DFT results

[transition-state theory on PBEsol] single antimony adatom at an A-type step, with its square microfacet, on Pt(111) (remark: the same calculation in r2SCAN+rVV10 missed its lab check on barriers; the prefactor is assumed, and may be tenfold off): rate per path of descending the step by exchange (25 °C) = 190 s⁻¹, rate per path of descending the step by exchange (100 °C) = 21000 s⁻¹, rate per path of descending the step by exchange (250 °C) = 4.2e+06 s⁻¹, rate per path of descending the step by exchange (400 °C) = 8.1e+07 s⁻¹
[transition-state theory on r2SCAN+rVV10] single titanium adatom at an A-type step, with its square microfacet, on Ir(111) (remark: this method missed its lab check on barriers; the prefactor is assumed, and may be tenfold off): rate per path of descending the step by exchange (25 °C) = 0.024 s⁻¹, rate per path of descending the step by exchange (100 °C) = 17 s⁻¹, rate per path of descending the step by exchange (250 °C) = 30000 s⁻¹, rate per path of descending the step by exchange (400 °C) = 1.9e+06 s⁻¹
[transition-state theory on r2SCAN+rVV10 with PBEsol's prefactor] single Pt adatom at a triangular-microfacet step edge (B step) on the (0001) face of Hf (remark: this method missed its lab check on barriers; the slab's magnetism may be an artefact; the prefactor is assumed, and may be tenfold off): rate per path of descending the step by exchange (25 °C) = 0.41 s⁻¹, rate per path of descending the step by exchange (100 °C) = 150 s⁻¹, rate per path of descending the step by exchange (250 °C) = 120000 s⁻¹, rate per path of descending the step by exchange (400 °C) = 4.8e+06 s⁻¹
[transition-state theory on PBEsol with r2SCAN+rVV10's prefactor] single platinum adatom at an A-type step, with its square microfacet, on Cu(111) (remark: the same calculation in r2SCAN+rVV10 missed its lab check on barriers; the adatom is metastable, as it's lower once it enters or rearranges the surface; the prefactor is assumed, and may be tenfold off; only a scale, as the barrier is under 3 kT): rate per path of descending the step by exchange (250 °C) = 8.7e+10 s⁻¹, rate per path of descending the step by exchange (400 °C) = 1.6e+11 s⁻¹
[transition-state theory on RPBE] single Co adatom at a close-packed step of fcc Co(100) (remark: the same calculation in r2SCAN+rVV10 missed its lab check on barriers; the prefactor is assumed, and may be tenfold off): rate per path of descending the step by exchange (25 °C) = 0.27 s⁻¹, rate per path of descending the step by exchange (100 °C) = 120 s⁻¹, rate per path of descending the step by exchange (250 °C) = 120000 s⁻¹, rate per path of descending the step by exchange (400 °C) = 5.4e+06 s⁻¹
[transition-state theory on PBEsol] a single Al adatom at a close-packed step of Ta(110) (remark: the same calculation in r2SCAN+rVV10 missed its lab check on barriers; the prefactor is assumed, and may be tenfold off): rate per path of descending the step by exchange (25 °C) = 3000 s⁻¹, rate per path of descending the step by exchange (100 °C) = 210000 s⁻¹, rate per path of descending the step by exchange (250 °C) = 2.7e+07 s⁻¹, rate per path of descending the step by exchange (400 °C) = 3.9e+08 s⁻¹
[transition-state theory on RPBE with PBEsol's prefactor] single Ti adatom at a triangular-microfacet step edge (B step) on the (0001) face of Ru (remark: the same calculation in r2SCAN+rVV10 missed its lab check on barriers; the prefactor is assumed, and may be tenfold off): rate per path of descending the step by exchange (25 °C) = 1100 s⁻¹, rate per path of descending the step by exchange (100 °C) = 93000 s⁻¹, rate per path of descending the step by exchange (250 °C) = 1.4e+07 s⁻¹, rate per path of descending the step by exchange (400 °C) = 2.3e+08 s⁻¹
[transition-state theory on RPBE] single magnesium adatom at an A-type step, with its square microfacet, on Ni(111) (remark: the same calculation in r2SCAN+rVV10 missed its lab check on barriers; the prefactor is assumed, and may be tenfold off): rate per path of descending the step by exchange (25 °C) = 0.54 s⁻¹, rate per path of descending the step by exchange (100 °C) = 180 s⁻¹, rate per path of descending the step by exchange (250 °C) = 140000 s⁻¹, rate per path of descending the step by exchange (400 °C) = 5.4e+06 s⁻¹
[transition-state theory on r2SCAN+rVV10] single Rh adatom at a triangular-microfacet step edge (B step) on the (111) face of Au (remark: this method missed its lab check on barriers; the adatom is metastable, as it's lower once it enters or rearranges the surface; functionals disagree on its spin; the prefactor is assumed, and may be tenfold off; only a scale, as the barrier is under 3 kT): rate per path of descending the step by exchange (25 °C) = 1.8e+11 s⁻¹, rate per path of descending the step by exchange (100 °C) = 2.9e+11 s⁻¹, rate per path of descending the step by exchange (250 °C) = 5.1e+11 s⁻¹, rate per path of descending the step by exchange (400 °C) = 6.8e+11 s⁻¹